Simulation summary

## unsupported 5-cation-layer ZrO$_{2}$ (111) slab cleaved from the monoclinic P21/c phase, 4 O per face in a 49 Å² surface unit cell, each replaced with 2 F
r2SCAN on r2SCAN+rVV10 geometries results
remark: not checked against measurements
γ$_{surf}$ (mean of both faces, relative to the crystal and free HF and H2O at 0 K): -0.97 J/m2
formation energy relative to bulk monoclinic P21/c and gas-phase HF and H$_{2}$O at 0 K: -298.6 meV per cation
formation energy of the F-substituted slab from the clean slab and HF with loss of H$_{2}$O, per O replaced by 2 F (negative if favourable): -1.780 eV
abs(E$_{vac}$(top face) − E$_{vac}$(bottom face)): 0.00 eV

## freestanding (001)-oriented HfO$_{2}$ thin film 3 cation layers thick, cut from the ferroelectric orthorhombic Pca2_1 phase, c-axis polarization, 26 Å² cell, 2 H$_{2}$O added to each surface, 1 H⁺ relocated from the positively poled to the negatively poled surface
r2SCAN+rVV10 results
remark: not checked against measurements
γ$_{surf}$ (mean of both faces, relative to the crystal and free H2O at 0 K): -0.18 J/m2
relative energy ΔE taking the bulk m-phase (P21/c) and isolated H$_{2}$O at 0 K as zero: -54.1 meV per cation
energy of the parent bulk crystal relative to the bulk monoclinic (P21/c) phase: 44.8 meV per cation
H$_{2}$O adsorption energy per cell relative to the bare film (negative = favorable): -9.403 eV

## unsupported 6-cation-layer Hf$_{0.5}$Zr$_{0.5}$O$_{2}$ (100) slab cleaved from the monoclinic P21/c phase, hafnium planes alternating with zirconium planes, each surface carrying 1 NH in place of 1 O per 27 Å² cell
PBEsol on r2SCAN+rVV10 geometries results
remark: not checked against measurements
γ$_{surf}$ (mean of both faces, relative to the crystal and free NH3 and H2O at 0 K): 2.28 J/m2
formation energy relative to bulk monoclinic P21/c and gas-phase NH$_{3}$ and H$_{2}$O at 0 K: 650.1 meV per cation
ΔE per O → NH substitution vs. the bare slab (NH$_{3}$ in, H$_{2}$O out, negative if favorable): 0.994 eV

## TiSi (space group Pnma), (101) surface, outer planes as cut: TiSi/Si/Si/Si at depths of 0.0/0.4/1.2/1.5 Å, axes: 6.5 × 3.6 × 5.0 Å
rev-vdW-DF2 results
remark: not checked against measurements
γ$_{surf}$ (at mid-range chemical potentials): 1.95 J/m2
γ$_{surf}$ (Si-poor limit): 2.07 J/m2
γ$_{surf}$ (Si-rich limit): 1.84 J/m2

## anatase TiO$_{2}$ (100) (bulk I41/amd, free-standing slab, 8 cation layers), 2×1 slab model with a 72 Å² cross section, 7 HF added to each of its two faces
one-shot HSE06 on r2SCAN+rVV10 orbitals and geometries results
remark: not checked against measurements
γ$_{surf}$ (mean of both faces, relative to the crystal and free HF at 0 K): -0.88 J/m2
adsorption energy per HF relative to the bare film (negative if favorable): -1.003 eV